Simulation summary

[r2SCAN] monoclinic ZrO2 (No. 14), (Ta_Zr–V_O) defect complex, charge +1, on the O site with 4 Zr at 2.15 to 2.27 Å (remark: the vacancy's electrons may be shared out unevenly): O Bader charge (one atom, 3.5 Å from the defect center) = -1.30 e, Zr Bader charge (one atom, 3.8 Å from the defect center) = 2.67 e, O Bader charge (one atom, 3.9 Å from the defect center) = -1.31 e, O Bader charge (one atom, 4.0 Å from the defect center) = -1.30 e, Zr Bader charge (one atom, 4.1 Å from the defect center) = 2.67 e
[r2SCAN] Ta2C (No. 164), added Si atom, having taken the site of one C, which it pushed off: Si Bader charge = -0.74 e, Si magnetic moment = 0 Bohr magnetons, relaxation volume = 14.0 Å^3, d_min(Si-Ta) = 2.32 angstrom, d_min(Si-C) = 2.53 angstrom
[HSE06] cubic diamond (C), (Al_C–Al_C) defect complex, in its lowest form at each charge (remark: the pair may not be bound): Ω_rel for q = -1 with EF at the valence-band maximum = 17.8 Å^3, relaxation volume (charge state -1, electron reservoir at the CBM) = 16.9 Å^3, (dE_f/dε_∥)_min over orientations, (001) biaxial strain, tension positive, q = -1, EF = E_VBM = -976 meV/%, biaxial strain coefficient of the defect formation energy ((001) plane, tensile positive), highest value over all orientations, charge state -1, Fermi energy at the valence-band edge = -807 meV/%, lowest slope of formation energy vs. tensile strain among defect orientations, uniaxial stress along [110], charge -1, Fermi level at the valence band maximum = -505 meV/%, maximum strain derivative of the defect formation energy over orientations, uniaxial tension along [110], charge state -1, Fermi level at the VBM = -294 meV/%
[r2SCAN with a full core hole] amorphous indium gallium oxide with an atomic In:Ga ratio of 1:2, O atom (neighbours Ga at 1.86 Å (which has 4 O), Ga at 1.87 Å (5 O), Ga at 1.91 Å (4 O); 3.06 Å from the defect) at an O vacancy (charge +2; the missing O was bonded to 2 Ga; nearest metals Ga at 1.9 Å, Ga at 2.7 Å, Ga at 2.8 Å, In at 2.8 Å and Ga at 3.1 Å), 1 eV broadening, energy scale calibrated to ZnO's measured peak (remark: such values missed their lab check; a learned potential made the glass): onset energy of the oxygen K-edge NEXAFS spectrum at the 0.25 Mb level = 533.22 eV, O K-edge XAS centroid (528–548 eV) = 539.04 eV, position of the 1st of 2 absorption peaks at the O K edge = 534.9 eV, energy of the 2nd of 2 maxima in the oxygen K-edge X-ray absorption spectrum = 538.7 eV
[r2SCAN] amorphous In-Ga-Zn-O (In:Ga:Zn = 2:3:1), Ga atom (bonded to 4 O; 1.98 Å from the defect) at an O vacancy (charge +2; the missing O was bonded to 2 Ga and 1 Zn; nearest metals Ga at 2.0 Å, Zn at 2.1 Å, Zn at 2.7 Å, Ga at 3.2 Å and Ga at 3.2 Å) (remark: not checked against measurements; a learned potential made the glass; includes a lasting rearrangement of the glass; without the cell's charged background, about 0.2 eV higher per unit of positive charge; with the core hole its sign may differ): initial-state Ga 1s core-level binding energy shift relative to the Ga average in the defect-free film = 0.61 eV, initial-state chemical shift of the Ga 1s XPS binding energy from the same atom's defect-free value = 0.57 eV
[RPBE ΔSCF on r2SCAN+rVV10 geometries] pristine NiSi(010) in the Pnma setting with b as the smallest lattice parameter, surface Ni atom (bonded to 3 Si, and to Si of the adsorbate; 0.1 Å below the adsorbate-free surface's top heavy atom) beside intact adsorbed SiH2, coverage 0.89 per nm² (remark: its lab check passed, but had no case like this; the thin slab distorts; the surface is metastable, as it has a lower form; its calibration, in a metal, may not carry over; at best metastable, as a reacted form is lower; a bond of the surface opens): binding energy of the Ni 2p3/2 photoemission line (zero at the Fermi level, calibrated using one measured line) = 853.02 eV
[DD-PBE0] interstitial oxygen in amorphous gallium zinc oxide (Ga:Zn = 2:1), at a site where it rests at charge 0 as a peroxide ion, with O bonded to Ga at 1.90 Å, and O bonded to Zn at 2.05 Å, Zn at 2.08 Å, Ga at 2.19 Å, Fermi level at the conduction band minimum, against ½O2 (remark: a learned potential made the glass; not checked against measurements, and a related check on crystals missed; a single hole may be bound too weakly; one site in one model; includes a lasting rearrangement of the glass): energy required to form the defect in charge state -1 = -0.69 eV
[r2SCAN+rVV10] α-cristobalite SiO2(101) at a hydroxyl coverage of 4.9 nm⁻² (one OH per silanol Si), reaction O-AlH2(NMe3)* + NH3 → O-AlH(NH2)(NMe3)* + H2 (co-reactant's ligand exchange; following O-H* + AlH3(NMe3) → O-AlH2(NMe3)* + H2; the grafted Al is bonded to one O of the surface), 1.63 nm² cell: saddle-point distance R(Al···N) of the bond formed in the reaction = 1.96 angstrom, saddle-point distance R(H···O) of the bond formed in the reaction = 1.62 angstrom, H···H distance at the TS (bond formation) = 0.91 angstrom, TS bond length of the scissile N-H bond = 1.06 angstrom, TS bond length of the scissile O-H bond = 1.35 angstrom, TS bond length of the scissile Al-H bond = 1.90 angstrom